{"formula": "V6AlSn", "sg": "Pm-3", "case": "Ga substituting for Al, 1 in 4", "xc": "SOGGA", "electronic density of states near the Fermi level (within about 0.4 eV) [states/eV per atom]": 1.401, "near-E_F spin polarization [%]": -7.64, "total spin magnetic moment of the cell [Bohr magnetons]": 5.719, "largest single-site spin moment (m_max) [Bohr magnetons]": 0.206}